Calculated properties

[HSE06 hybrid DFT] interstitial O near the polar-face SiO2/4H-SiC interfaces, model 3, 2.8 Å into the amorphous SiO2 from interface 1, the Si face, (0001), of 4H-SiC against SiO2, bonded to 2 Si at charge 0, bonded to 2 Si at charge -2 (remark: one site in one model; the defect moves or rebonds away from this site; this method missed its lab check): thermodynamic transition level ε(0/-1) relative to the 4H-SiC valence band maximum = 1.39 eV, 0/-1 charge-transition level with respect to the 4H-SiC CBM, positive below it = 1.75 eV, 0/-1 trap level above the valence band edge of amorphous SiO2 = 3.99 eV, depth of the (0/-1) defect level below the conduction band edge of amorphous SiO2 = 3.48 eV